Simulation summary

r²SCAN run on In on Si's site with added H near the interface of HfO2/SiO2 on Si0.75Ge0.25(001) strained to Si, depth 3.0 Å in Si0.75Ge0.25 from interface 1, upper Si0.75Ge0.25(001)/SiO2 interface (remark: one site in one model; not checked against measurements) finished: binding energy (positive if bound) relative to interstitial H 6.6 Å into the Si0.75Ge0.25 (Fermi level at the VBM of Si0.75Ge0.25) = 1.00 eV, binding energy (positive if bound) relative to interstitial H 6.6 Å into the Si0.75Ge0.25 (Fermi level at mid-gap of Si0.75Ge0.25) = 1.08 eV, binding energy (positive if bound) relative to interstitial H 6.6 Å into the Si0.75Ge0.25 (Fermi level at the CBM of Si0.75Ge0.25) = 0.53 eV